DFT results

| Formula | Space group | Case | Method | Remark | Theoretical energy band gap [eV] | lab value |
|---|---|---|---|---|---|---|
| Pb2ZrTiO6 | P4mm | +2.25% uniaxial strain along [110] | PBEsol | - | 2.33 | - |
| monoclinic Ge4SSe2Te | Pm | -0.75% [010] uniaxial strain | LDA | - | 0.49 | - |
| shandite Co3InSnS2 | - | +2.25% shear deformation between [11-20] and [0001] | PBE | - | 0.20 | - |
| orthorhombic Si2GeO6 | C222 | biaxially strained by +2% in the (001) plane, cell otherwise fixed | HSE06@PBE | - | 6.48 | - |
| HgGeI4 | - | 2D form | PBE | - | 1.12 | - |
| zinc-blende GaSb | - | +3% strain along the [110] axis, no transverse cell relaxation | B3LYP | - | 0.49 | unstrained GaSb (sphalerite, F-43m): band gap 0.7 eV |
| InGaO3 | R-3 | +2% biaxial strain in the (0001) plane, other dimensions held | HSE06@PBE | - | 2.59 | unstrained InGaO3 (β-Ga2O3 type, C2/m): band gap 3.3 eV (approximate) |
| tetragonal Pb2HfTiO6 | P4/mmm | - | TASK | - | 2.44 | - |
| trigonal Mg2Pb2Se3Te | P3m1 | - | PBE+D3(BJ) | - | 1.50 | - |
| FeVO4 | Cmcm | +2.25% shear strain between [001] and [010] | r2SCAN0 | not the ground state | 4.09 | unstrained FeVO4 (phase I, P-1): band gap 2.1 eV |
| rhombohedral NaLiTa2O6 | R32 | - | HSE06@PBE | - | 4.88 | - |
| AlInN2 | R3m | - | PBEsol | - | 0.80 | Al0.5In0.5N (alloy, wurtzite, P63mc): optical gap 2.56 eV (film, sputtered on sapphire, degenerate n-type 10^20-10^21 cm-3, Burstein-Moss shifted) |
| InSe | - | sheet | r²SCAN | - | 1.95 | - |
| orthorhombic WNb2 | Fmmm | with the lattice vectors of WMo2 | PBE | - | 0.00 | - |
| trigonal Li2AlGa2As | P3m1 | biaxial ε_∥ = +3%, (10-10) plane | PBEsol | - | 0.00 | - |
| TaMo2ReS8 | Pmm2 | -1.5% biaxial strain in the (010) plane | HSE06 | - | 1.29 | - |